SrCuBi2 (P4/nmm)
functional: r²SCAN+rVV10
electron occupation of the 3d subshell per copper atom: 9.8
mean energy of the filled copper 3d states measured from the Fermi level: -2.95 eV
electron occupation of the 6s subshell per bismuth atom: 1.8
mean energy of the filled bismuth 6s states measured from the Fermi level: -10.80 eV
electron occupation of the 6p subshell per bismuth atom: 3.9
mean energy of the filled bismuth 6p states measured from the Fermi level: -2.30 eV

orthorhombic BaAl$_2$Si$_3$O$_4$N$_4$ (#36)
functional: r²SCAN
conduction-band effective mass along b: 0.56 m0
electron effective mass along the c axis: 0.61 m0
a-axis electron effective mass: 0.66 m0

rhombohedral CaPd$_4$CuSn$_2$ (#166)
functional: r²SCAN
magnitude of e²qQ/h at the Cu site: 7.37 MHz
highest pure quadrupole resonance frequency of copper: 3.68 MHz
principal component of the electric field gradient at the tin site: 9.99 ×10²¹ V/m²
(V$_{xx}$ − V$_{yy}$)/V$_{zz}$ at the Sn site: 0.00

Cr2TiO8 (C2/c)
functional: r²SCAN+rVV10
magnitude of e²qQ/h at the Ti site: 10.7 MHz
highest pure quadrupole resonance frequency of titanium: 2.06 MHz

Y5In2Si2 (Cmce)
functional: r²SCAN
real part of the dielectric constant at a wavelength of 633 nm: 0.08
imaginary part of the dielectric function at 633 nm: 15

Ba2Pd5Pt5 (Pmmm)
functional: r²SCAN
average imaginary part of the interband relative permittivity (800–2500 nm): 33

CoNi2Cu (P4/mmm)
functional: r²SCAN
calculated bandgap: 0.0 eV

AgMnTaS4 (Imma)
functional: r²SCAN
DOS at the Fermi level: 0.23 per eV per atom